EuZn2PAs (P3m1), (11-20) surface plane, 8.2-Å-thick slab
functional: r2SCAN
remark: doubtful: it includes the strain energy of another functional's geometry
specific surface energy: 0.77 J m⁻²

orthorhombic Ti3Sn, (0 0 1) surface plane, 4.7-Å-thick slab
functional: r²SCAN+rVV10
remark: doubtful: it includes the strain energy of another functional's geometry
specific surface energy: 1.86 J m⁻²

LaTeF (P4/nmm), (100) surface, 10.6 Å film
functional: PBE+D3(BJ)
remark: doubtful: it includes the strain energy of another functional's geometry
specific surface energy: 0.82 J m⁻²

NbCu (P6_3/mmc), (11-20) surface plane, 8.0-Å-thick slab
functional: MACE-MPA-0 (machine-learned potential)
specific surface energy: 0.65 J m⁻²

LiAg2Cd (P4/mmm), (1 1 0) surface plane, 6.8-Å-thick slab
functional: PET-MAD-S 1.6 (machine-learned potential)
specific surface energy: 0.75 J m⁻²

NaSnS2 (R-3m), (11-20) surface plane, 7.7-Å-thick slab
functional: PBE
remark: doubtful: it includes the strain energy of another functional's geometry
specific surface energy: 0.17 J m⁻²

MgZnO2 (R-3m), (11-20) surface plane, 6.1-Å-thick slab
functional: PBE
specific surface energy: 1.64 J m⁻²

chalcopyrite MgSiP2 (I-42d), (110) surface, 12.2 Å film
functional: PBEsol
specific surface energy: 0.88 J m⁻²

chalcopyrite cadmium tin arsenide, (1 1 0) surface plane, 8.6-Å-thick slab
functional: PET-OMat-S (machine-learned potential)
specific surface energy: 0.44 J m⁻²

Al5P3As2 (Imm2), (1 0 0) surface plane, 5.9-Å-thick slab
functional: PBE
remark: doubtful: it includes the strain energy of another functional's geometry
specific surface energy: 0.86 J m⁻²

FeNiGeSi (P21), (100) surface, 4.5 Å film
functional: SevenNet-0 (machine-learned potential)
specific surface energy: 0.83 J m⁻²

KF (potassium fluoride) (Fm-3m), (1 1 0) surface plane, 20.6-Å-thick slab
functional: PBEsol
specific surface energy: 0.42 J m⁻²

β-brass (CuZn), (1 1 0) surface plane, 10.5-Å-thick slab
functional: r²SCAN+D3(BJ)
remark: doubtful: it includes the strain energy of another functional's geometry
specific surface energy: 1.73 J m⁻²

C54 titanium disilicide (Fddd), (1 0 0) surface plane, 4.8-Å-thick slab
functional: PW91
remark: doubtful: it includes the strain energy of another functional's geometry
specific surface energy: 1.90 J m⁻²

Ce2NAs (R-3m), (11-20) surface plane, 3.8-Å-thick slab
functional: r2SCAN
specific surface energy: 0.98 J m⁻²

Zr2SiGe (P2_1/m), (0 1 0) surface plane, 5.8-Å-thick slab
functional: r2SCAN
remark: doubtful: it includes the strain energy of another functional's geometry
specific surface energy: 1.69 J m⁻²